SiC (F-43m), B on C's site at the C core of the 90° Shockley partial, Burgers vector 1/6⟨112⟩, line along ⟨110⟩, glide plane (111), core structure: glide set, with the double-period reconstruction, one defect per 12.3 Å of line
functional: HSE06 on r2SCAN geometries
remark: the same calculation in r2SCAN missed its lab check in Si
segregation energy from the bulk (charge state -1) to the dislocation core (charge state 0), Fermi level at mid-gap, sign chosen so that positive means attraction: 1.63 eV
defect–dislocation interaction energy at defect charge q = +1, with attraction counted as positive: 3.01 eV
defect–dislocation interaction energy at defect charge q = 0, with attraction counted as positive: 2.07 eV
defect–dislocation interaction energy at defect charge q = -1, with attraction counted as positive: 1.41 eV

InP (F-43m), Te on P's site at the P core of the 90° Shockley partial, Burgers vector 1/6⟨112⟩, line along ⟨110⟩, glide plane (111), core structure: glide set, with the double-period reconstruction, one defect per 16.7 Å of line
functional: dielectric-dependent r2SCAN hybrid on r2SCAN geometries
remark: the same calculation in r2SCAN missed its lab check in Si; only the best place tried, as it's hardly bound or is repelled; includes the potential of a charged line, which depends on the cell
defect–dislocation interaction energy at defect charge q = +1, with attraction counted as positive: -0.01 eV

silicon (Fd$\bar{3}$m), interstitial gold atom at the Frank partial dislocation bounding an extrinsic stacking fault, Burgers vector 1/3⟨111⟩, line along ⟨110⟩, fault plane (111), core structure: 5/7 ring, with every atom fourfold, one defect per 15.4 Å of line
functional: r2SCAN meta-GGA
remark: this method missed its lab check
dislocation binding energy for a Fermi level 0.16 eV above the valence band maximum, positive if attractive: 2.05 eV
dislocation binding energy for a Fermi level 0.42 eV above the valence band maximum, positive if attractive: 2.13 eV